InKC$_2$O$_6$ (R$\bar{3}$), +0.8% (0001) biaxial strain; DFT-r2SCAN; energy relative to the unstrained cell 0.594 meV/atom; mean in-plane stress, positive in tension 0.916 GPa
PdSr$_3$As$_4$ (Immm); r2SCAN+rVV10; volume 26.9 Å³/atom